When Cu10Mn2Sb4S13 (I-42m, no. 121) is calculated with r²SCAN, the abs(CQ) for Sb is 333 MHz and the highest pure quadrupole resonance frequency of antimony is 98.6 MHz.